{"formula": "amorphous InGaZnO4 (a-InGaZnO4)", "case": "O atom (bonded to 2 In and 1 Ga; 3.20 Å from the defect) at interstitial H (charge -1; as H on metal; nearest metals Ga at 1.8 Å, In at 1.9 Å, Ga at 2.7 Å, Zn at 3.0 Å and In at 3.1 Å)", "xc": "r2SCAN", "remark": "not checked against measurements; a learned potential made the glass; usually not the lowest form at this charge; without the cell's charged background, about 0.2 eV higher per unit of positive charge; with the core hole its sign may differ", "initial-state O 1s binding-energy shift (relative to its element's mean in the defect-free film) [eV]": -0.36, "initial-state O 1s binding-energy shift (relative to the same atom without the defect) [eV]": -0.02}